| Formula | Method | Remark | Result |
|---|---|---|---|
| VSb2 on top of GaAs (001) | r2SCAN with HSE06 band edges | this method failed its lab check | electron barrier 0.84 eV; hole barrier 0.38 eV |
| Pm-3m SrTiO3 (100) covered by Fm-3m HoAs (100) | r2SCAN+rVV10 | - | shortest distance across 2.57 Å; interface dipole -0.10 eV |
| Sn (100) on top of rock salt-structured CaO (001) | r2SCAN+rVV10 | this method failed a lab check: a work of adhesion's change between two substrates | work of separation 0.64 J/m²; work of adhesion (at most twice the metal's surface energy) 0.64 J/m²; contact angle 85 degrees |
| PtSe2/WS2 van der Waals heterostructure | r2SCAN+rVV10 | - | binding energy 15.96 meV/Å²; spacing 3.459 Å; interface dipole 0.011 eV |
| WTeSe/WS2 van der Waals heterostructure | r2SCAN+rVV10 with HSE06 band edges | this method failed a lab check: barrier for holes | hole barrier from the lower sheet into the upper -0.451 eV |
| Fm-3m NdSe(100) on I4/m Ba2CaWO6(110) | r2SCAN+rVV10 | this method failed a lab check: work of separation | work of separation 1.53 J/m² |
| AgMg (110) on top of Mg-terminated aluminium diboride-structured MgB2 (0001) | r2SCAN+rVV10 | - | work of separation 2.02 J/m²; work of adhesion (at most twice the metal's surface energy) 2.02 J/m²; contact angle 31 degrees; spacing 2.47 Å |
| ML ZrS3 contacted by TaSe2 | r2SCAN+rVV10 with HSE06 band edges | this method failed a lab check: a barrier's change between two contacts, against spectra | electron barrier 0.92 eV; hole barrier 1.104 eV |
| Ge covered by a-Pr0.7Ga0.3O1.5 | r2SCAN with hybrid band edges | a learned potential made the glass; this method failed its lab check; 4f levels left out | electron barrier 2.487 eV; hole barrier 2.048 eV |
| MoIr on top of InAlAs2 (110) | r2SCAN | - | interface energy 1.16 J/m² |
| interface of InP with In0.4375Al0.5625As0.875P0.125 grown on InP(001) | HSE06 with spin–orbit coupling | - | electron barrier from the first layer into the second 0.351 eV; hole barrier from the first layer into the second -0.140 eV; calculated first layer's gap 1.384 eV; calculated second layer's gap 1.596 eV |
| Hf5Sn3 on top of AlN (000-1) | r2SCAN with HSE06 band edges | this method failed its lab check | electron barrier 2.49 eV; hole barrier 3.12 eV |
| GaN covered by a-Ba0.6Sc0.4O1.2 | dielectric-dependent PBE0 | a learned potential made the glass | calculated insulator gap 4.775 eV |
| P-4m2 Ga2AsP (100) [zincblende (110)]/F-43m CuCl (110) junction | HSE06 | this method missed its lab check | valence offset (film less substrate) 0.36 eV; conduction offset (film less substrate) -0.23 eV |
| CuPd (110) on top of HfO2 (001) (tetragonal zirconia type) | r2SCAN+rVV10 | - | spacing 1.97 Å |
| I4/mmm SrGa4 (112)/P-3m1 HfSe2 (0001) Schottky contact | r2SCAN+rVV10 with HSE06 band edges | this method failed a lab check: a barrier's change between two metals on one substrate | electron barrier 0.18 eV; hole barrier 0.82 eV |